Simulation summary

crystal & space group & case & functional & result \\
\hline
LaRhP & I41md & -2.4% uniaxial strain along [110], other dimensions held & optB88-vdW & density of states within about 0.2 eV of the Fermi level 0.541 states/eV per atom; energy relative to the unstrained cell 6.567 meV/atom; uniaxial stress, positive in tension -4.375 GPa \\
rhombohedral La2PtS & R-3m, rhombohedral & - & rMGGAC & density of states within about 0.2 eV of the Fermi level 0.688 states/eV per atom; mean Fermi velocity 2.571 10⁵ m/s \\